Simulation summary

Formula & Space group & Case & Functional & Result \\
\hline
La2MnCo6 & I41/amd & - & DFT-PBE & highest magnetic moment on any atom 3.81 μ_B; Js 0.91 T; abs(P(EF)) 81 %; energy by which FM order is favored over the best competing order 35 meV per magnetic atom \\
Ti7In & P-6m2 & - & DFT (r2SCAN) & D_calc 5.27 g/cm³; E_coh per atom 4.45 eV per atom; density of states at the Fermi level 0.802 per eV per atom \\
Cs4FeS2I2 & Immm & - & a learned potential, at 300 K with vibrations, on a structure that the potential relaxed and DFT didn't & volume at 300 K from a machine-learned potential including vibrational effects 41.80 Å³ per atom \\
LiHS & Ama2 & start: r²SCAN & GW (G0W0 from r2SCAN) & computed band gap Eg 6.30 eV \\
TiCuAl & Cmcm & ISPIN = 1 & DFT-PBE & compression modulus 127 GPa \\
Mn5Be2P & I4/mcm & - & DFT (r2SCAN) & enthalpy of formation -0.23 eV per atom \\
BaZn2(PO4)2 & P321 & - & DFT (LDA) & computed band gap Eg 4.27 eV \\
Cs2AgICl6 & I4/mmm & - & r2SCAN+rVV10 & D_calc 3.69 g/cm³; energy relative to the most stable decomposition products 46 meV atom⁻¹; E_coh per atom 2.67 eV per atom \\
Cs4NiAl3O8 & P-4 & - & DFT (r2SCAN) & D_calc 4.86 g/cm³; E_coh per atom 4.91 eV per atom \\
Li3EuMoN4 & I222 & - & DFT (r2SCAN) & D_calc 5.01 g/cm³; E_coh per atom 4.28 eV per atom; density of states at the Fermi level 0.25 per eV per atom \\
KRuO3 & R-3 & - & DFT (r2SCAN) & highest magnetic moment on any atom 1.59 μ_B; Js 0.48 T \\
Sn3Ir2Te3 & R-3 & - & DFT (r2SCAN) & enthalpy of formation -0.41 eV per atom \\